manganese atom in place of scandium at the Σ5 [001](210) symmetric tilt grain boundary in L12 Al3Sc, one solute atom per 1.12 nm² by GGA-PBEsol (remark: not checked against measurements) → minimum segregation energy over all sites, relative to a substitutional site in bulk Al3Sc (negative if bound) -0.36 eV
substitutional Cu on Al sites at the Al3Sc(111)/O-terminated α-quartz SiO2(0001) coincidence interface, substituting on the most open Al site, one solute atom per 0.87 nm², matched at 3:4 surface cells, rotated by 30°, SiO2 strained by 1.7% and 1.7% by r2SCAN meta-GGA (remark: not checked against measurements; an idealized interface, with no sites tried inside the SiO2; the partner has distorted; a lower structure may exist) → segregation energy from substitutional solution in the Al3Sc bulk (negative when the solute is bound) 0.43 eV
substitutional S on the Sc site at the Al3Sc(111)/Ru(0001) coincidence interface, one solute atom per 0.87 nm², matched at 3:13 surface cells, rotated by 16.1°, Ru strained by 2.7% and 2.7% by r2SCAN meta-GGA (remark: not checked against measurements; an idealized interface, with no sites tried inside the Ru) → minimum segregation energy over all sites, relative to a substitutional site in bulk Al3Sc (negative if bound) -1.33 eV
Si substituting for Al at the coincidence interface of Al3Sc(111) with Ta-terminated WC-type TaN(0001), one solute atom per 0.87 nm², matched at 1:4 surface cells, rotated by 0°, TaN strained by -1.6% and -1.6% by r2SCAN meta-GGA (remark: not checked against measurements; an idealized interface, with no sites tried inside the TaN) → minimum segregation energy over all sites, relative to a substitutional site in bulk Al3Sc (negative if bound) -0.33 eV
S substituting for Sc at the coincidence interface of Al3Sc(111) with N-terminated TiN(111), one solute atom per 0.87 nm², matched at 1:4 surface cells, rotated by 0°, TiN strained by -3.4% and -3.4% by GGA-PBEsol (remark: not checked against measurements; an idealized interface, with no sites tried inside the TiN) → minimum segregation energy over all sites, relative to a substitutional site in bulk Al3Sc (negative if bound) -0.95 eV